r2SCAN+rVV10 run on zinc telluride (ZnTe) [F-43m], chromium at an interstitial site (remark: the guest may have taken a host atom's site) finished: nearest-neighbor Cr-Zn distance (charge state -1) = 2.57 Å